[r2SCAN-D4//ωB97X-D3(BJ)] gas-phase DEA channel GeCl3(NC4H8) + e⁻ → GeCl3 + NC4H8⁻, ligand: pyrrolidino (remark: not checked against measurements): thermochemical threshold E_th(0 K) = 2.27 eV
[transition-state theory on ωB97M-V//r2SCAN+rVV10] a-HfO2 with an OH site density of 6.7 sites/nm², bis(ethylcyclopentadienyl)ruthenium adsorbed on a full inhibitor layer of 3-hexyne (bound by hexyne + H* → C6H11*; 2.5 per nm²), less one molecule per cell,, 1.19 nm² supercell, gas pressure 10 Pa (remark: not checked against measurements; crowded by its periodic images; one patch of a glass that a learned potential made; with estimated vibrations): log10 of the equilibrium site occupancy (fraction of sites) by the intact molecule at 250 °C, neglecting reactions = -4.0